Calculated properties

* LaLi2In (space group Fm-3m): RPBE+D3 volume 23.0 Å³ per atom
* BaSr2Ti3O9 (space group P-3m1), +1.5% biaxial strain in the (0001) plane: PBEsol (remark: doubtful: the result may have an error that comes from the set-up or the analysis) hole mass (harmonic mean over directions) 1.194 m_e